When Ag2O4PbPd in I-4m2 (P = 3 GPa) is calculated with r²SCAN, the density of states within about 0.2 eV of the Fermi level is 0.404 states/eV per atom. We ran GGA-PBEsol on Ag2MgSc in Fm-3m (-3.6% (110) biaxial strain, out-of-plane dimension fixed) and found that its density of states within about 0.2 eV of the Fermi level is 0.615 states/eV per atom, its mean Fermi velocity is 5.367 10⁵ m/s, its energy relative to the unstrained cell is 33.76 meV/atom and its mean in-plane stress, positive in tension is -8.866 GPa. When I2Li4PbSe2 in P4/mmm (+3.6% uniaxial deformation along [100]) is calculated with PET-MAD-S 1.6 (machine-learned potential), the volume is 28.1 Å³/atom. We ran r2SCAN+SOC on C6NbSi5 in P3m1 and found that its calculated band gap is 0.00 eV. We ran PET-OMat-S (machine-learned potential) on Ag2Co4NiPt in P4/mmm and found that its energy of formation is 0.34 eV/atom. We ran LDA on Sn2PI in Pmc21 (-2.25% biaxial strain in the (100) plane) (remark: doubtful: it includes the strain energy of another functional's geometry) and found that its energy relative to the unstrained cell is -6.098 meV/atom. When Hf2N4NbTi in Cmmm is calculated with GGA-PBEsol, the lattice constant a is 6.250 Å, the lattice constant b is 8.802 Å, the lattice constant c is 3.101 Å, the density is 10.78 g/cm³, the mean distance to the nearest neighbour is 2.178 Å and the shortest distance from N to its first shell of neighbours is 2.153 Å. When AgAsI6K2 in Fm-3m (P = 2 GPa) is calculated with GGA-PBEsol (remark: doubtful: the gap is so narrow that the bands may be crossed or inverted), the calculated band gap is 0.07 eV.